Ni5Co3 (P4/mmm), lattice fixed to that of Co3Cu5 | DFT (PBEsol) | magnetic moment: 1.05 μB/atom
YUO4 (I41/amd) | DFT (PBEsol) | largest spin moment on one atom: 0.890 μB
SbSeCl (P63mc) | rev-vdW-DF2 | calculated smallest direct gap: 0.861 eV
AmOI, atomically thin sheet | WC (remark: doubtful) | density of states within about 0.2 eV of the Fermi level: 1.743 states/eV per atom | spin polarisation near the Fermi level: 100 %
AlCuPd2 (P4/mmm) | vdW-DF-C09 | density of states within about 0.2 eV of the Fermi level: 0.190 states/eV per atom | mean Fermi velocity: 6.705 10⁵ m/s
Cs3MoO3F3 (R3) | PET-MAD-S 1.6+D3(BJ) (machine-learned potential) | elastic constant C44: 12.53 GPa | Poisson's ratio (Hill average): 0.377 | longitudinal speed of sound in a polycrystal: 3.155 km/s | transverse speed of sound in a polycrystal: 1.400 km/s | elastic Debye temperature: 169.9 K
CoIn6 (P4/mmm), +1% uniaxial strain along [100] | hybrid DFT (HSE06) | calculated band gap: 0.00 eV
Ir6Hf3LuY2 (Immm) | rVV10+SOC | density of states within about 0.4 eV of the Fermi level: 0.663 states/eV per atom